DFT results

r²SCAN, with a core hole predicts that NbCuTe2 (P63mc) (element: Te) has a mean Te 3d5/2 BE (with core hole) of 573.62 eV and a range of Te 3d5/2 core-level binding energies across sites of 0.35 eV.